Task: estimate the r2SCAN meta-GGA result for a neutral Rh-on-Mn antisite (site 3 of 3) in La2Mn3RhP4 in P-4m2 (30-atom cell, from the pure elements) (remark: doubtful: the cells may be in different spin or electronic states, so their differences needn't come from the stated change).
Answer: E_form -2.4 eV

Q: What does r2SCAN meta-GGA give for La4Cu4AsP3 in Imm2?
A: The mean atomic volume is 20 Å³ per atom.

Task: estimate the PET-OMat-S (machine-learned potential) result for Co-site Au in tetragonal CoCaSb2 in P4/nmm, no. 129 (1 out of 8).
Answer: energy of substitution 0.1 eV

Q: What does TM give for orthorhombic HgCd3S4 in Amm2, no. 38?
A: The mixing enthalpy with respect to P42/mnm HgS and P42/mnm CdS is 2.707 meV atom⁻¹.

Q: What does r2SCAN meta-GGA give for hexagonal V2NAs (11-20) in P6_3/mmc, no. 194 (slab thickness = 7.6 Å)?
A: The electronic DOS in a window of about ±0.2 eV centered on the Fermi energy is 0.681 states/eV per atom.

Q: What does r2SCAN meta-GGA give for a (100) slab of MnGe4Se5 (ca. 9 Å thick, outermost germanium exchanged for lead)?
A: The electron affinity is 2.9 eV.

Task: estimate the DFT-LDA result for Si substituting for As (site 2 of 4) in Ga3Al4N3As4 in Imm2 (12.5% Si).
Answer: electronic DOS in a window of about ±0.4 eV centered on the Fermi energy 0.147 states/eV per atom

Q: What does DFT-LDA give for Se-site Sb (site 2 of 5) in trigonal Al4Ga4Te3Se5 in P3m1, no. 156 (1 out of 20) (remark: doubtful: the moment doesn't fit the electron count, so bands are partly filled on this k-mesh)?
A: The total spin moment per cell is 0.812 μB and the max. atomic spin moment ms is 0.107 μB.

Q: What does DFT-LDA give for the (100) surface of Cs2Rb2OAt2 in I4/mmm (14.2 Å film) (remark: doubtful: it includes the strain energy of another functional's geometry)?
A: The specific surface energy is 0.2 J/m^2.

Task: estimate the rev-vdW-DF2 result for rhombohedral Rh3Li2NaS6 in R-3, no. 148.
Answer: mean atomic volume 16 Å³ per atom

Task: estimate the TPSS result for a neutral Sn-on-S antisite (3-fold site) in a sheet of Sn2S3 (30-atom cell, S-rich) (remark: doubtful: it includes the strain energy of another functional's geometry).
Answer: E_form 2.9 eV

Q: What does HSE06 hybrid DFT give for Ge substituting for Sn in a sheet of SnPtO4 (25% Ge)?
A: The calculated largest Eg near the Fermi energy is 3.829 eV and the calculated E_gap (HOMO-LUMO) is 3.829 eV.

Q: What does PET-OMat-S (machine-learned potential) give for La2CoAuC in P4/mmm?
A: The mean atomic volume is 21 Å³ per atom.

Task: estimate the HSE06+D3(BJ) result for a neutral vacant O site (site 4 of 8) in monoclinic Sn5Mg3O8 in Pm, no. 6 (32-atom cell, μi = μi(pure element)) (remark: doubtful: it includes the strain energy of another functional's geometry).
Answer: E_form 4.4 eV

Task: estimate the HSE06 hybrid DFT result for Al-site Ni (site 2 of 3) in orthorhombic Al4CO4 (aluminum tetraoxycarbide) in Cmc2_1, no. 36 (1 out of 24).
Answer: unit-cell parameter a 5.754 Å, b-axis length 8.549 Å, lattice parameter c 9.112 Å, mean dopant–neighbour distance over the 4 closest atoms 1.905 Å and change in cell volume per atom 0.495 %

Task: estimate the HISS result for tetragonal Nb2Ti2CN3 (110) in P4/mmm, no. 123 (slab thickness = 6.5 Å) (remark: doubtful).
Answer: electronic DOS in a window of about ±0.2 eV centered on the Fermi energy 0.304 states/eV per atom

Q: What does HSE06 hybrid DFT give for neutral Ta on the Ni site in cubic Ni4RhTa in F-43m, no. 216 (supercell of 24 atoms)?
A: The electronic DOS in a window of about ±0.4 eV centered on the Fermi energy is 0.499 states/eV per atom.

Task: estimate the HSE06 hybrid DFT result for tetragonal Ni2ScP2 (100) in I4/mmm, no. 139 (slab thickness = 3.7 Å).
Answer: calculated VBM–CBM gap 0.0 eV

Q: What does HSE06 hybrid DFT give for the (010) surface of Hf2Se3 in C2/c (11.1 Å film)?
A: The work function Φ is 4.0 eV.

Task: estimate the r2SCAN+SOC result for Al-site Pb (next to 6 Al, 2 Pt and 6 Rh) in monoclinic Al6PtRh5 in C2/m, no. 12 (1 out of 18).
Answer: energy of substitution 3.9 eV

Task: estimate the HSE06 hybrid DFT result for hexagonal SnAuBa (11-20) in P-6m2, no. 187 (slab thickness = 4.9 Å).
Answer: calculated VBM–CBM gap 0.0 eV

Task: estimate the optB86b-vdW result for tetragonal Cr4Mo5 in I4/mmm, no. 139 (remark: doubtful: it includes the strain energy of another functional's geometry).
Answer: formation energy 0.1 eV/atom

Task: estimate the DFT (PBEsol) result for tetragonal CoRh4 in I4/m, no. 87.
Answer: lowest zone-centre optic mode frequency (negative when imaginary) 167.0 cm-1

Task: estimate the PET-OMAD-S (machine-learned potential) result for orthorhombic In2LaS4 in Cmmm, no. 65.
Answer: θD from the mean sound velocity 237.1 K

Q: What does r2SCAN meta-GGA give for a neutral native Te interstitial in tetragonal ZrBa2S2Te2 in I4/mmm, no. 139 (35-atom cell, μi = μi(pure element))?
A: The E_form is 1.6 eV.

Task: estimate the r2SCAN+D4 result for monoclinic Ga2In3P3Sb2 (010) in Cm, no. 8 (slab thickness = 8.4 Å).
Answer: calculated min. direct gap 1.438 eV

Task: estimate the MS1 result for trigonal Ga2InAsSb2 in P3m1, no. 156.
Answer: calculated E_gap (HOMO-LUMO) 0.000 eV

Task: estimate the HSE06 hybrid DFT result for a (110) slab of CdSiSb2 (slab thickness of about 9 Å, surface indexed in the ordered cell).
Answer: calculated min. direct gap 0.855 eV

Task: estimate the MACE-MPA-0 (machine-learned potential) result for monoclinic NbTa3O10 in Pm, no. 6.
Answer: mean atomic volume 17 Å³ per atom

Q: What does DFT (PBEsol) give for tetragonal PtCo in P4/nmm, no. 129?
A: The electronic DOS in a window of about ±0.2 eV centered on the Fermi energy is 0.997 states/eV per atom, the ⟨vF⟩ is 3.767 10⁵ m/s, the spin polarisation of the electronic states near the Fermi level is -50.12 %, the GH is 115.3 GPa, the Hill-averaged Young's modulus is 300.9 GPa and the C11 is 468.1 GPa.
Experimentally, PtCo (phase not stated) has a Young's modulus of 196.13 GPa (tempered after quenching, partly ordered).

Q: What does r2SCAN meta-GGA give for orthorhombic Mo5Nb3Ti in Imm2, no. 44?
A: The mean atomic volume is 16 Å³ per atom.

Task: estimate the PBEsol+D3(BJ) result for a 2D sheet of triclinic Bi2BaF12 in P-1, no. 2 (1L).
Answer: electron affinity 7.4 eV